Calculated properties

BEEF-vdW run on Bi2InSbTe6 in Imm2, (010) facet, 12.7 Å thick film (remark: doubtful: it includes the strain energy of another functional's geometry) finished: surface energy = 0.1 J/m²
r2SCAN run on Au6Sn3Bi in Cmc21, (010) surface, 10.8 Å film finished: work function Φ = 4.5 eV
r²SCAN+SOC run on CGaHfTa in P-3m1, point defect In_Ga, substituted fraction x = 1/8 finished: near-Fermi-level density of states (DOS, window half-width ≈ 0.4 eV) = 0.300 states/eV per atom
HISS run on AgCuF6 in R-3, (11-20) facet, 5.2 Å thick film finished: EA = 8.7 eV
TM run on Cu2NiTi, (001)-cut slab, ~10 Å thick ({001} of the parent tetragonal lattice), outermost Cu replaced by Ag finished: near-Fermi-level density of states (DOS, window half-width ≈ 0.2 eV) = 0.609 states/eV per atom
PBEsol run on Ru3ScSn2 in P-3m1 finished: cell volume per atom = 16 Å^3/atom
LC-ωPBE run on CuF5Rb2 in P4/mmm, point defect Cu_i[0], supercell size: 32 atoms (remark: doubtful) finished: computed max. energy gap near EF = 7.847 eV
PBEsol run on Co2Ni3Pt in C2/m, point defect v_Co[0] (next to 6 Co and 6 Ni), relative to the pure elements, supercell of 36 atoms finished: E_f = 1.6 eV
PBEsol run on CKNSe in P21/c, (010) facet, 7.5 Å thick film finished: surface energy = 0.1 J/m²
HSE06 run on Mg2Pt9Sb in P4/mmm finished: near-Fermi-level density of states (DOS, window half-width ≈ 0.4 eV) = 0.480 states/eV per atom
r2SCAN run on Cu3Ga4GeSr2 in P-4m2, point defect Al_Ge, substituted fraction x = 1/4 finished: substitution energy = -0.2 eV
LDA+SOC run on Al2Pd in Fm-3m, point defect Pt_Pd, Pt doping level: 12.5% finished: near-Fermi-level density of states (DOS, window half-width ≈ 0.4 eV) = 0.385 states/eV per atom
r2SCAN run on Al5CoTi in P4/mmm finished: lattice parameter a = 4.030 angstrom, unit cell dimension c = 6.491 angstrom
PBEsol run on C3O3Rb in C2/m, point defect v_Rb[0], supercell size: 28 atoms finished: total spin magnetic moment of the cell = 0.999 μ_B, maximum site-projected spin moment = 0.086 μ_B
HSE06+D3(BJ) run on Ga2SeS in R-3m finished: computed max. energy gap near EF = 1.933 eV, computed energy gap between occupied and unoccupied states = 1.933 eV
PET-MAD-S 1.6 (machine-learned potential) run on As3Ga8P2Sb3 in P3m1, point defect Sb_i[0], relative to the pure elements, supercell of 48 atoms (remark: doubtful: the cell, or its vacuum, may be too small for this result) finished: E_f = 3.7 eV
optB88-vdW run on ordered Cs0.2Rb0.8I in Immm finished: computed lowest direct band-gap energy E_dir = 3.685 eV
rev-vdW-DF2 run on TiCu2Al4 in R3m finished: near-Fermi-level density of states (DOS, window half-width ≈ 0.2 eV) = 0.496 states/eV per atom
r2SCAN run on PdPtSi2 in P21/m, (010) facet, 7.1 Å thick film finished: mean NN distance = 2.379 angstrom, film thickness measured between the outermost atomic centers = 5.297 angstrom, minimum interatomic distance = 2.336 angstrom
HSEsol run on LaSn, (001)-cut slab, thickness ~13 Å, Eu replacing the outermost La atoms finished: work function Φ = 3.4 eV
MS1 run on Mg2Pb2Se3Te in P1, (010) facet, 10.4 Å thick film (remark: doubtful: it includes the strain energy of another functional's geometry) finished: surface energy = 0.4 J/m²
AM05 run on H4PdRb2 in I4/mmm, (100) facet, 12.0 Å thick film finished: ionisation energy = 4.2 eV
r²SCAN+D3(BJ)-ATM run on hexagonal AlCsF4 in P-62m, point defect Sn_Al, substituted fraction x = 1/6 finished: substitution energy = 6.9 eV
r2SCAN run on NiPt3, (100)-cut slab, thickness ~8 Å, V replacing the outermost Ni atoms finished: near-Fermi-level density of states (DOS, window half-width ≈ 0.2 eV) = 1.105 states/eV per atom, electron spin polarization in an energy window around EF = -4.88 %, maximum site-projected spin moment = 1.507 μ_B
MACE-MPA-0 (machine-learned potential) run on cementite-type CCr3, (001) facet, 4.5 Å thick film finished: surface energy = 3.0 J/m²
PBEsol run on I3K2Rb in P-3m1 finished: elastic modulus C13 = 9.64 GPa, elastic modulus C33 = 16.22 GPa, elastic modulus C44 = 9.60 GPa, ν_VRH = 0.288, polycrystalline longitudinal sound velocity = 2.410 km/s, polycrystalline shear wave velocity = 1.315 km/s
HSE06 run on N6Zn in C2 finished: computed max. energy gap near EF = 4.980 eV, computed energy gap between occupied and unoccupied states = 4.980 eV
HSE06 run on Fe2GeO5 in Cmcm (remark: doubtful: it includes the strain energy of another functional's geometry) finished: enthalpy of formation = -1.7 eV atom⁻¹
r2SCAN run on AsCdISr in R-3m, two-dimensional crystal, layer count 1 (remark: doubtful: it includes the strain energy of another functional's geometry) finished: enthalpy of formation = -1.3 eV atom⁻¹
PBEsol run on KTaO3 in C2/c, neutral Ta vacancy (4-fold site), 40-atom cell, from the pure elements finished: E_f = 11.4 eV
r2SCAN run on AuCl6Cs2Cu in I4/mmm, (100) facet, 7.1 Å thick film finished: surface energy = 0.2 J/m²
PET-MAD-S 1.6 (machine-learned potential) run on stannite-type Cu2GeTe4Zn, point defect Re_Ge, substituted fraction x = 1/5 finished: substitution energy = 2.6 eV